Computed values

ErCd3 in Cmcm by r2SCAN → theoretical density 9.19 g/cm³, ΔE vs. competing phases -24 meV per atom, DOS at E$_{F}$ 0.41 per eV per atom
MoIr$_{5}$ in Cmmm, No. 65 by r2SCAN → theoretical density 20.36 g/cm³, ΔE vs. competing phases 17 meV per atom, energy of cohesion 7.10 eV per atom, DOS at E$_{F}$ 0.66 per eV per atom
Sc$_{2}$WRu$_{3}$ in Cmmm, No. 65 by r2SCAN → theoretical density 10.13 g/cm³, ΔE vs. competing phases 15 meV per atom, energy of cohesion 6.29 eV per atom, DOS at E$_{F}$ 0.26 per eV per atom
TcSi in P213 by r2SCAN → theoretical density 7.84 g/cm³, ΔE vs. competing phases -17 meV per atom, energy of cohesion 5.99 eV per atom, DOS at E$_{F}$ 0.68 per eV per atom [expt.: density = 7.848 g/cm³ (X-ray)]
Ba$_{6}$Bi$_{3}$O$_{2}$ in I4/mmm, No. 139 by r²SCAN+rVV10 → theoretical density 6.17 g/cm³, ΔE vs. competing phases 64 meV per atom, energy of cohesion 4.20 eV per atom, DOS at E$_{F}$ 0.54 per eV per atom
Bi$_{3}$ScO$_{6}$ in R-3, No. 148 by r2SCAN → theoretical density 8.00 g/cm³, ΔE vs. competing phases 119 meV per atom, energy of cohesion 4.60 eV per atom
Li$_{4}$Ta$_{3}$NbO$_{12}$ in R3, No. 146 by r²SCAN+rVV10 → theoretical density 6.82 g/cm³, ΔE vs. competing phases 1 meV per atom, energy of cohesion 6.57 eV per atom
Bi$_{8}$Al$_{7}$Cr(BO$_{3}$)$_{16}$ in P1, No. 1 by r2SCAN → theoretical density 4.46 g/cm³, ΔE vs. competing phases 45 meV per atom, energy of cohesion 5.94 eV per atom
monoclinic sodium yttrium chloride by r²SCAN+rVV10 → theoretical density 2.53 g/cm³, ΔE vs. competing phases 5 meV per atom, energy of cohesion 3.93 eV per atom
Co$_{2}$PdNb$_{4}$S$_{12}$ in C2/m, No. 12 by r²SCAN+rVV10 → theoretical density 4.54 g/cm³, ΔE vs. competing phases 13 meV per atom, energy of cohesion 5.10 eV per atom, DOS at E$_{F}$ 0.05 per eV per atom
Pt2Si in I4/mmm by LDA → theoretical density 15.42 g/cm³, ΔE vs. competing phases -75 meV per atom, DOS at E$_{F}$ 0.24 per eV per atom [expt.: density = 15.196 g/cm³ (α, ZrH2 type, at 34 at.% Si, X-ray density)]
Cu4Au3Al in Immm by r2SCAN → theoretical density 12.84 g/cm³, ΔE vs. competing phases 14 meV per atom, energy of cohesion 3.82 eV per atom, DOS at E$_{F}$ 0.24 per eV per atom
V3W4Mo4 in C2/m by r2SCAN → theoretical density 12.74 g/cm³, ΔE vs. competing phases 16 meV per atom, energy of cohesion 6.31 eV per atom, DOS at E$_{F}$ 0.44 per eV per atom
PrCoC$_{2}$ in Cc, No. 9 by r2SCAN → theoretical density 7.07 g/cm³, ΔE vs. competing phases -78 meV per atom, DOS at E$_{F}$ 0.15 per eV per atom
CuV$_{4}$O$_{11}$ in Cm, No. 8 by r²SCAN+U+rVV10 → theoretical density 4.09 g/cm³, ΔE vs. competing phases 31 meV per atom
BaAgTeF in P4/nmm, No. 129 by r²SCAN+rVV10 → theoretical density 6.63 g/cm³, ΔE vs. competing phases -56 meV per atom, energy of cohesion 4.39 eV per atom
NbBO$_{4}$ in I-4, No. 82 by r2SCAN → theoretical density 2.62 g/cm³, ΔE vs. competing phases 161 meV per atom, energy of cohesion 6.63 eV per atom [expt.: NbBO4 (zircon type, I41/amd): density = 5.27 g/cm³ (X-ray density)]
CaCu$_{4}$Ga$_{2}$ in I4/mmm, No. 139 by r2SCAN → theoretical density 6.95 g/cm³, ΔE vs. competing phases 78 meV per atom, energy of cohesion 3.51 eV per atom, DOS at E$_{F}$ 0.30 per eV per atom
β-brass (CuZn) in Pm-3m, No. 221 by r²SCAN+rVV10 → theoretical density 8.72 g/cm³, ΔE vs. competing phases 1 meV per atom, energy of cohesion 3.02 eV per atom, DOS at E$_{F}$ 0.23 per eV per atom [expt.: density = 8.32 g/cm³ (zhanghengite, calculated from X-ray cell)]
CuPt-type InGaP$_{2}$ by r2SCAN → theoretical density 4.45 g/cm³, ΔE vs. competing phases 42 meV per atom, energy of cohesion 3.41 eV per atom
Sc$_{7}$W$_{12}$ReO$_{48}$ in P1, No. 1 by r2SCAN → theoretical density 4.64 g/cm³, ΔE vs. competing phases 27 meV per atom, energy of cohesion 6.61 eV per atom
Sr$_{4}$BiV$_{6}$MoO$_{22}$ in P1, No. 1 by r2SCAN → theoretical density 4.60 g/cm³, ΔE vs. competing phases 33 meV per atom, energy of cohesion 5.84 eV per atom
HfMoC$_{2}$ in R3m, No. 160 by r2SCAN → theoretical density 10.86 g/cm³, ΔE vs. competing phases 103 meV per atom, energy of cohesion 7.33 eV per atom, DOS at E$_{F}$ 0.02 per eV per atom
ZrCuGa in P6$_{3}$/mmc, No. 194 by r2SCAN → theoretical density 7.55 g/cm³, ΔE vs. competing phases 25 meV per atom, energy of cohesion 4.63 eV per atom, DOS at E$_{F}$ 0.75 per eV per atom